{"formula": "Mg₃BeS₂Te₂", "sg": "R3m, rhombohedral", "xc": "SG4", "C13 [GPa]": 33.19, "C33 [GPa]": 90.80, "C44 [GPa]": 10.72, "Poisson's ratio (Voigt–Reuss–Hill average)": 0.354, "longitudinal acoustic velocity (polycrystalline average) [km/s]": 4.646, "transverse wave speed c_T in a polycrystalline solid [km/s]": 2.210}